Q: What does DFT (PBEsol) give for a hafnium atom occupying a niobium lattice site (8-fold site) in Nb$_{6}$Fe$_{7}$ [R$\bar{3}$m, #166] (Hf doping level: 16.7%)?
A: The cell parameter a is 4.813 Å, the c lattice constant is 26.67 Å, the average distance from the dopant site to its 8 nearest neighbors is 2.705 Å and the atomic volume change ΔΩ/Ω$_{0}$ is 1.663 %.

Task: estimate the DFT (PBEsol) result for the (10$\bar{1}$0) surface of Ti$_{2}$Ru$_{3}$Ga [P$\bar{3}$m1, #164] (3.7 Å thick film) (remark: doubtful).
Answer: electronic density of states near the Fermi level (within about 0.2 eV) 1.174 states/eV per atom

Q: What does r²SCAN+rVV10 give for the (101) surface of SrNi$_{2}$Ge$_{2}$ [I4/mmm, #139] (7.6 Å thick film)?
A: The surface energy γ is 1.22 J m⁻².

Q: What does DFT (PBEsol) give for Y$_{3}$PdZn$_{3}$Ge$_{2}$ [P$\bar{6}$2m, #189]?
A: The electronic density of states near the Fermi level (within about 0.2 eV) is 0.415 states/eV per atom, the Hill shear modulus is 50.63 GPa, the Young's modulus (Voigt–Reuss–Hill average) is 128.6 GPa, the stiffness matrix element C11 is 141.6 GPa, the stiffness matrix element C12 is 42.76 GPa and the stiffness matrix element C13 is 84.51 GPa.

Task: estimate the DFT (PBEsol) result for the (11-20) surface of InGaZnO4 [R3m] (5.0 Å film).
Answer: EA 4.74 eV

Q: What does r²SCAN+rVV10 give for a neutral oxygen interstitial defect in Fe$_{6}$PdNi$_{5}$ [Cmmm, #65] (36-atom supercell, referenced to the pure elements) (remark: doubtful)?
A: The defect formation energy is 0.90 eV.

Task: estimate the GW (G0W0@r²SCAN) result for Al$_{4}$TeS$_{5}$ [Imm2, #44].
Answer: calculated VBM–CBM gap 4.28 eV

Task: estimate the r²SCAN+rVV10 result for a manganese atom occupying a ruthenium lattice site in Ti$_{3}$Ru$_{2}$Fe [P4/mmm, #123] (Mn doping level: 25%) (remark: doubtful: the average over energy may be far from the value at the Fermi level itself, and can even change the other way).
Answer: electronic density of states near the Fermi level (within about 0.4 eV) 0.361 states/eV per atom

Task: estimate the rVV10 result for Mn2SnS6 [C2/m].
Answer: bulk modulus B 38 GPa

Q: What does r2SCAN meta-GGA give for a neutral vacant boron site in Sc$_{2}$NbB$_{6}$ [P6/mmm, #191] (periodic cell with 27 atoms)?
A: The electronic density of states near the Fermi level (within about 0.4 eV) is 0.261 states/eV per atom.

Q: What does r2SCAN meta-GGA give for a neutral iron-on-germanium antisite in ThFe$_{2}$Ge$_{2}$ [I4/mmm, #139] (25-atom supercell, referenced to the pure elements) (remark: doubtful: it includes the strain energy of another functional's geometry)?
A: The defect formation energy is 1.15 eV.

Q: What does PET-OMat-S (machine-learned potential) give for Mn$_{2}$Pd$_{3}$Ag$_{6}$ [C2/m, #12]?
A: The Debye temperature Θ$_{D}$ from the average sound velocity is 259.4 K.